Computed values

With r2SCAN+rVV10, we obtain for the reaction Ru(tmm)(CO)3 → Ru(tmm)(CO)2* + CO* (Ru(tmm)(CO)3 = tricarbonyl(trimethylenemethane)ruthenium) at a full inhibitor layer of trimethylamine (bound by NMe3 → C3H8N* + ½ H2; 3.2 per nm²), less one molecule per cell, on bare Ru(0001) surface (1.57 nm² periodic slab model) (remark: the inhibitors move aside, over an unknown barrier) a shorter active Ru-C distance in the transition state of 2.06 Å, a transition-state Ru-C distance of the reacting pairs, longer of the two of 2.78 Å and a transition-state Ru–Ru distance between the reacting atoms of 2.81 Å.

Calculations on the reaction Ru(tmm)(CO)3 → Ru(tmm)(CO)2* + CO* (Ru(tmm)(CO)3 = tricarbonyl(trimethylenemethane)ruthenium) at a full inhibitor layer of CF3COOH (bound by CF3COOH → C2O2F3* + ½ H2; 6.1 per nm²), less one molecule per cell, on bare Cu(111) surface (1.48 nm² periodic slab model) with r2SCAN+rVV10 (remark: a surface atom is drawn up, over an unknown barrier; an unconfirmed saddle; the inhibitors move aside, over an unknown barrier) yield a reacting Ru···C separation at the transition state of 2.78 Å and a reacting C···Cu separation at the transition state of 1.80 Å.